DFT results

Within HSE06, a F$_\text{O}$ center in theta-Al$_2$O$_3$ (remark: shallow levels aren't counted) is found to have a most positive stable charge state of 1 e and a lowest stable charge state of -1 e.

Within HSE06, the V$_\text{N}$–H$_\text{i}$ center in wurtzite GaN (remark: the atom fills the vacancy; shallow levels aren't counted) is found to have a most positive stable charge state of 2 e.

Al on Hf's site next to Zr on Hf's site in monoclinic HfO2 in P21/c was studied in HSE06 (remark: the host may rearrange around Al_Hf–Zr_Hf(+1); shallow levels aren't counted), where its most positive stable charge state equals 1 e.

The Ga$_\text{Si}$–S$_\text{C}$ center in 4H-SiC in P6$_3$mc, #186 was studied in HSE06 (remark: shallow levels aren't counted), where its most positive stable charge state equals 1 e and its lowest stable charge state equals 0 e.